Calculated properties

Al2S4Sr [I422]
functional: DFT (r2SCAN)
magnetic moment: 0.00 μB/atom

RuTe2 [Pa-3]
functional: r2SCAN+rVV10
magnetic moment: 0.00 μB/atom